First-principles data

Calculations on ordered MnSe0.5S0.5 (space group P-6m2) (transition: Néel) with r²SCAN linear response yield a Weiss constant θ from linear-response J_ij of -872 K, a width of the magnon spectrum calculated by linear response of 79 meV and a spin-wave speed c from linear-response exchange parameters of 37.1 km s⁻¹.
With PBE+U linear response, we obtain for CoBiBa2O6 (space group P42/mnm) (transition: Néel) a Weiss constant θ from linear-response J_ij of -502 K.
With PBE linear response, we obtain for NiAs-type manganese bismuth (transition: Curie) a Weiss constant θ from linear-response J_ij of 778 K and a width of the magnon spectrum calculated by linear response of 158 meV.
Calculations on Cr2CuBiO6 (space group Imm2) (transition: Curie) with r²SCAN linear response yield a Weiss constant θ from linear-response J_ij of 491 K, a width of the magnon spectrum calculated by linear response of 200 meV and a spin stiffness D from linear-response theory of 471 meV Å².
Calculations on Pd2AgRbF6 (space group Pmn21) (transition: Néel) with r²SCAN linear response yield a Weiss constant θ from linear-response J_ij of -789 K, a width of the magnon spectrum calculated by linear response of 269 meV and a spin-wave speed c from linear-response exchange parameters of 100.6 km s⁻¹.
Calculations on Ni4MnO5 (space group R-3m) (transition: Néel) with PBE+U linear response yield a Weiss constant θ from linear-response J_ij of -432 K, a width of the magnon spectrum calculated by linear response of 115 meV and a spin-wave speed c from linear-response exchange parameters of 28.3 km s⁻¹.
With r²SCAN linear response, we obtain for RaV2F6 (space group P63/mmc) (transition: Néel) a Weiss constant θ from linear-response J_ij of -789 K, a width of the magnon spectrum calculated by linear response of 102 meV and a spin-wave speed c from linear-response exchange parameters of 36.7 km s⁻¹.
Calculations on Ag2TcI6 (space group R-3) (transition: Néel) with r²SCAN linear response yield a Weiss constant θ from linear-response J_ij of -134 K.
Calculations on AuAgMn (space group Pnma) (transition: Curie) with PBE linear response yield a Weiss constant θ from linear-response J_ij of 669 K.
Calculations on CoFeCrS4 (space group P4122) (transition: Curie) with r²SCAN linear response yield a Weiss constant θ from linear-response J_ij of -743 K.
Calculations on ReLi2O3 (space group C2/m) (transition: Néel) with PBE linear response yield a Weiss constant θ from linear-response J_ij of -559 K, a width of the magnon spectrum calculated by linear response of 479 meV and a spin-wave speed c from linear-response exchange parameters of 264.6 km s⁻¹.
Calculations on CoSeS (space group P213) (transition: Curie) with PBE linear response yield a Weiss constant θ from linear-response J_ij of 413 K and a width of the magnon spectrum calculated by linear response of 294 meV.
Calculations on 12R-FeBaO3 (transition: Curie) with r²SCAN linear response yield a Weiss constant θ from linear-response J_ij of -582 K.
Calculations on CuMnP (space group P4/nmm) with r²SCAN linear response yield a Weiss constant θ from linear-response J_ij of -3295 K.
Calculations on Pd2TeO6 (space group P312) (transition: Néel) with r²SCAN linear response yield a Weiss constant θ from linear-response J_ij of -224 K, a width of the magnon spectrum calculated by linear response of 52 meV and a spin-wave speed c from linear-response exchange parameters of 36.0 km s⁻¹.
With r²SCAN linear response, we obtain for iron oxyfluoride (FeOF) (space group Pmn21) (transition: Néel) a Weiss constant θ from linear-response J_ij of -1586 K.
Calculations on PdCoRb2F6 (space group Fm-3m) (transition: Curie) with PBE+U linear response yield a Weiss constant θ from linear-response J_ij of -425 K, a width of the magnon spectrum calculated by linear response of 123 meV and a spin stiffness D from linear-response theory of 1375 meV Å².
With r²SCAN linear response, we obtain for BaCuO2 (space group P4/mmm) a Weiss constant θ from linear-response J_ij of -328 K.
Calculations on HfMnSb2 (space group P-3m1) (transition: Curie) with PBE linear response yield a Weiss constant θ from linear-response J_ij of 385 K and a width of the magnon spectrum calculated by linear response of 107 meV.
Calculations on cubic cesium silver iron chloride (transition: Néel) with r²SCAN linear response yield a Weiss constant θ from linear-response J_ij of -210 K.
Calculations on inverse spinel nickel ferrite (space group Imma) (transition: Curie) with r²SCAN linear response yield a Weiss constant θ from linear-response J_ij of -1156 K, a width of the magnon spectrum calculated by linear response of 181 meV and a spin stiffness D from linear-response theory of 1484 meV Å².
Calculations on Tc2OsCrSr4O12 (space group P4/m) (transition: Curie) with PBE linear response yield a Weiss constant θ from linear-response J_ij of -764 K and a width of the magnon spectrum calculated by linear response of 275 meV.
Calculations on Fe5O8 (space group R-3m) (transition: Curie) with r²SCAN linear response yield a Weiss constant θ from linear-response J_ij of -1454 K, a width of the magnon spectrum calculated by linear response of 220 meV and a spin stiffness D from linear-response theory of 1680 meV Å².
Calculations on potassium hexachloromanganate(IV) (K2MnCl6) (space group Fm-3m) with r²SCAN linear response yield a Weiss constant θ from linear-response J_ij of -23 K. Experiment gives it a Curie-Weiss temperature of -35 K (K2PtCl6 type, powder, magnetic susceptibility).
Calculations on ordered CaMnSn0.5Ge0.5 (space group P4mm) (transition: Néel) with r²SCAN linear response yield a Weiss constant θ from linear-response J_ij of -1690 K.
With r²SCAN linear response, we obtain for half-Heusler NiVSb (transition: Curie) a Weiss constant θ from linear-response J_ij of 875 K, a width of the magnon spectrum calculated by linear response of 306 meV and a spin stiffness D from linear-response theory of 703 meV Å².
Calculations on MnCaAs2 (space group P21/m) (transition: Néel) with r²SCAN linear response yield a Weiss constant θ from linear-response J_ij of -2766 K.
Calculations on PtCuLa2O6 (space group P21/m) with r²SCAN linear response yield a Weiss constant θ from linear-response J_ij of -216 K and a mean-field Néel temperature T_N from linear-response theory of 423 K.
Calculations on YCo5 (space group P6/mmm) (transition: Curie) with PBE linear response yield a Weiss constant θ from linear-response J_ij of 1466 K and a width of the magnon spectrum calculated by linear response of 813 meV.
With PBE linear response, we obtain for Mn2ZrSi2 (space group I4/mmm) (transition: Curie) a Weiss constant θ from linear-response J_ij of 629 K and a width of the magnon spectrum calculated by linear response of 245 meV.
Calculations on Mn4K2As3F (space group I-4m2) (transition: Curie) with r²SCAN linear response yield a Weiss constant θ from linear-response J_ij of -2550 K.
With r²SCAN linear response, we obtain for Ni3Fe3O8 (space group R-3m) (transition: Curie) a Weiss constant θ from linear-response J_ij of -1005 K and a width of the magnon spectrum calculated by linear response of 202 meV.